According to DFT (LDA), Al3 As4 In1 (P-43m) has a maximum phonon frequency at Γ (simulation cell) of 369.5 1/cm.
At the DFT-PBE level, Ba1 O9 Sn3 Sr2 (P-3m1) shows a maximum phonon frequency at Γ (simulation cell) of 749.2 1/cm.
According to GFN1-xTB (tight binding), Al4AsP3 (P63mc) has a maximum phonon frequency at Γ (simulation cell) of 388.2 1/cm and an enthalpy of mixing ΔH_mix from the P63mc end members AlAs and AlP of -22.41 meV atom⁻¹.
According to PET-OMAD-S (machine-learned potential), K2Ba3Ca3 (R3m) has a maximum phonon frequency at Γ (simulation cell) of 117.0 1/cm.
At the PET-OMat-S (machine-learned potential) level, a sheet of PtSeS shows a maximum phonon frequency at Γ (simulation cell) of 320.5 1/cm.
According to SevenNet-0 (machine-learned potential), Br1 Cl3 Cs6 O1 (R-3c) has a maximum phonon frequency at Γ (simulation cell) of 186.4 1/cm and an enthalpy of mixing ΔH_mix from the R-3c end members Cs6OCl4 and Cs6OBr4 of 7.278 meV atom⁻¹.
At the SCAN level, C3 Ge5 (P-43m) shows a maximum phonon frequency at Γ (simulation cell) of 611.9 1/cm.
At the DFT-PBEsol level, B2 P1 Sb1 (P-4m2) shows a maximum phonon frequency at Γ (simulation cell) of 723.4 1/cm and an enthalpy of mixing ΔH_mix from the F-43m end members BP and BSb of 134.4 meV atom⁻¹.
According to PW91, Ba2 O6 Ti1 Zr1 (Fm-3m) has a maximum phonon frequency at Γ (simulation cell) of 755.1 1/cm.
At the PET-OMat-S (machine-learned potential) level, Ag1 P1 Te3 (C2/m) shows a maximum phonon frequency at Γ (simulation cell) of 326.2 1/cm.
According to DFT-PBEsol, molybdenum(VI) oxide (Pm-3m) has a maximum phonon frequency at Γ (simulation cell) of 974.2 1/cm.
According to SevenNet-0+D3(BJ) (machine-learned potential), Hf1 O8 Si1 Sn1 Ti1 (I-4m2) has a maximum phonon frequency at Γ (simulation cell) of 962.8 1/cm.
According to rVV10, Al1 B2 N3 (Amm2) has a maximum phonon frequency at Γ (simulation cell) of 1168 1/cm.
According to DFT-PBE, zinc-blende GaP (F-43m) has a maximum phonon frequency at Γ (simulation cell) of 348.4 1/cm.
According to DFT-PBEsol, Ca2In2SbAs (Pm) has a maximum phonon frequency at Γ (simulation cell) of 207.3 1/cm.
At the MACE-MPA-0+D3(BJ) (machine-learned potential) level, Ba4Te3Se (Pm-3m) shows a maximum phonon frequency at Γ (simulation cell) of 110.0 1/cm and an enthalpy of mixing ΔH_mix from the Fm-3m end members BaTe and BaSe of 26.12 meV atom⁻¹.
At the GFN1-xTB (tight binding) level, Ga4AsP3 (P-43m) shows a maximum phonon frequency at Γ (simulation cell) of 307.6 1/cm and an enthalpy of mixing ΔH_mix from the F-43m end members GaAs and GaP of -15.86 meV atom⁻¹.
According to DFT-r2SCAN, As2 Sc1 Th1 (P4/mmm) has a maximum phonon frequency at Γ (simulation cell) of 222.2 1/cm and an enthalpy of mixing ΔH_mix from the Fm-3m end members ThAs and ScAs of 94.48 meV atom⁻¹.
At the DFT-r2SCAN level, chalcopyrite MgSiAs2 (I-42d) shows a maximum phonon frequency at Γ (simulation cell) of 393.0 1/cm.
According to DFT-PBEsol, Al2 As1 P1 (P-4m2) has a maximum phonon frequency at Γ (simulation cell) of 413.6 1/cm and an enthalpy of mixing ΔH_mix from the F-43m end members AlP and AlAs of 7.040 meV atom⁻¹.
According to DFT-PBEsol, Hg4 S1 Se1 Te2 (Pm) has a maximum phonon frequency at Γ (simulation cell) of 236.6 1/cm and an enthalpy of mixing ΔH_mix from the Pmm2 end members Hg4SeTe3 and Hg4SeS3 of 8.838 meV atom⁻¹.
According to SevenNet-0 (machine-learned potential), Hg1 Pb2 S4 Sn1 (P2/m) has a maximum phonon frequency at Γ (simulation cell) of 230.2 1/cm.
According to PET-OMat-S (machine-learned potential), an ultrathin sheet of S1 Sb4 Se1 Te4 has a maximum phonon frequency at Γ (simulation cell) of 208.4 1/cm and an E_mix (reference: Sb2SeTe2 and Sb2STe2 sheets of the same type) of -0.370 meV atom⁻¹.
At the MACE-MPA-0 (machine-learned potential) level, Ir1 O8 Pt2 Rh1 (Immm) shows a maximum phonon frequency at Γ (simulation cell) of 633.4 1/cm and an enthalpy of mixing ΔH_mix from the Cmmm end members RhPtO4 and IrPtO4 of -3.871 meV atom⁻¹.